GGA-PBEsol gives K2CaH4 (I4/mmm) (remark: doubtful) a m_h* (harmonic average over directions) of 2.325 m0.

r²SCAN predicts that lead bismuth oxide (PbBi2O6) (P-31m) has a m_h* (harmonic average over directions) of 0.614 m0.

TASK gives francium cesium sodium antimonide (FrCsNaSb) (P-3m1) (remark: doubtful) a m_h* (harmonic average over directions) of 3.020 m0.

LDA gives Mg2ZnBN3 (P63/mmc) ((0001) in-plane biaxial strain of -0.75%) a m_h* (harmonic average over directions) of 0.478 m0.

r²SCAN predicts that CsRbMg2Bi2 (P4mm) has a m_h* (harmonic average over directions) of 0.433 m0, an isotropic shear modulus μ (Hill approximation) of 11.03 GPa, a VRH-averaged elastic modulus E of 27.46 GPa, an elastic tensor component C11 of 45.40 GPa and an elastic tensor component C12 of 6.36 GPa.

r2SCAN+rVV10 predicts that CaB2F8 (P-3m1) (+1.6% biaxial strain in the (0001) plane, other dimensions held) (remark: doubtful) has a m_h* (harmonic average over directions) of 7.154 m0.

AK13 gives C6H6AlIO2 (P-1) (at 0.5 GPa) (remark: doubtful) a m_h* (harmonic average over directions) of 4.479 m0.

TASK predicts that Cs2HfBr5I (I4mm) has a m_h* (harmonic average over directions) of 0.979 m0.

r2SCAN+D3(BJ) gives TeAsCl (P3m1) a m_h* (harmonic average over directions) of 0.833 m0.

r²SCAN predicts that copper indium aluminum oxide (Cu2InAlO4) (P2/m) has a m_h* (harmonic average over directions) of 1.181 m0.

rVV10 predicts that CBr2Se4 (Pna21) (+1.5% axial strain in the [010] direction) (remark: doubtful: it relaxed to a cell whose proportions differ from the given one's by over 8%) has a m_h* (harmonic average over directions) of 2.826 m0, an E_strain of 0.244 meV per atom and a uniaxial stress σ (positive in tension) of 0.184 GPa.

OFR2 predicts that rhombohedral LaGaO3 (shear strain of +1.8% between the [0001] and [1-100] directions) (remark: doubtful) has a m_h* (harmonic average over directions) of 1.411 m0.

HSE predicts that CeNF (R-3m) (shear strain of +1.8% between the [1-100] and [0001] directions) (remark: doubtful) has a m_h* (harmonic average over directions) of 1.200 m0.

GGA-PBEsol predicts that vanadium cobalt silicide (VCoSi) (F-43m) has a m_h* (harmonic average over directions) of 0.671 m0, an isotropic shear modulus μ (Hill approximation) of 113.7 GPa, a VRH-averaged elastic modulus E of 289.1 GPa, an elastic tensor component C11 of 354.1 GPa and an elastic tensor component C12 of 139.2 GPa.

GGA-PBEsol predicts that BaSrPb2Se4 (P2/m) has a m_h* (harmonic average over directions) of 0.318 m0, an isotropic shear modulus μ (Hill approximation) of 25.66 GPa, a VRH-averaged elastic modulus E of 65.28 GPa, a ν (Hill average) of 0.272 and a longitudinal wave velocity of the polycrystalline aggregate of 3.555 km/s.

r²SCAN predicts that GaAl4P4As (R3m) (+3.6% shear strain between [0001] and [11-20]) has a m_h* (harmonic average over directions) of 0.349 m0, a median energy of optical excitations of 5.091 eV, an E_strain of 3.844 meV per atom and a stress in shear of 1.635 GPa.

AK13 gives Li2GeTe3 (Cc) a m_h* (harmonic average over directions) of 1.333 m0.

GGA-PBEsol predicts that In2Ga3P4Sb (Cm) has a m_h* (harmonic average over directions) of 0.122 m0.

LDA predicts that C18H8N4O2 (C2/m) (at 2 GPa) has a m_h* (harmonic average over directions) of 1.498 m0.

revTPSS predicts that Cu2GaAlO4 (P-3m1) (+1.6% biaxial strain in the (0001) plane) (remark: doubtful) has a m_h* (harmonic average over directions) of 4.065 m0.

GGA-PBEsol predicts that calcium magnesium sulfide (Ca2MgS3) (P-3m1) has a m_h* (harmonic average over directions) of 0.502 m0, an isotropic shear modulus μ (Hill approximation) of 42.61 GPa, a VRH-averaged elastic modulus E of 105.3 GPa, an elastic tensor component C11 of 119.4 GPa and an elastic tensor component C12 of 38.51 GPa.

LAK gives magnesium titanium oxide (Mg6TiO8) (Fm-3m) (+1% axial strain in the [001] direction) a m_h* (harmonic average over directions) of 1.971 m0.

r²SCAN predicts that MgLa2SiO6 (R-3) ((0001) in-plane biaxial strain of -1.2%) has a m_h* (harmonic average over directions) of 1.756 m0, an E_strain of 4.168 meV per atom and a mean in-plane normal stress in the tension-positive convention of -4.818 GPa.

WC predicts that H8N2ClF (F-43m) (at 5 GPa) has a m_h* (harmonic average over directions) of 1.419 m0.

AM05 gives lead hafnium tin oxide (Pb2HfSnO6) (Fm-3m) (remark: doubtful) a m_h* (harmonic average over directions) of 1.532 m0.

GGA-PBEsol gives InAl2As2Sb (Cm) a m_h* (harmonic average over directions) of 0.138 m0, an isotropic shear modulus μ (Hill approximation) of 31.35 GPa, a VRH-averaged elastic modulus E of 80.11 GPa, a ν (Hill average) of 0.278 and an empirically predicted hardness H_V of 4.734 GPa.

GGA-PBEsol predicts that Al5P3As2 (C2) (keeping the Ga5P3As2 lattice) has a m_h* (harmonic average over directions) of 0.308 m0.

r²SCAN predicts that delafossite CuGaO2 (+1.5% axial strain in the [11-20] direction) (remark: doubtful: two programs disagree under PBEsol) has a m_h* (harmonic average over directions) of 1.528 m0.

AM05+U gives Cu6TaVTe8 (P-4m2) a m_h* (harmonic average over directions) of 0.442 m0.

GGA-PBEsol gives Cd2BeS2Se (Imm2) a m_h* (harmonic average over directions) of 0.326 m0, an isotropic shear modulus μ (Hill approximation) of 24.81 GPa, a VRH-averaged elastic modulus E of 66.19 GPa, a ν (Hill average) of 0.334 and a longitudinal wave velocity of the polycrystalline aggregate of 4.552 km/s.

r²SCAN gives lanthanum lutetium aluminum oxide (LaLuAl2O6) (P-3m1) a m_h* (harmonic average over directions) of 2.008 m0 and a median energy of optical excitations of 10.60 eV.

rVV10 predicts that C11H24Cl6Ga2Te2 (P-1) (at 1 GPa) (remark: doubtful) has a m_h* (harmonic average over directions) of 5.134 m0.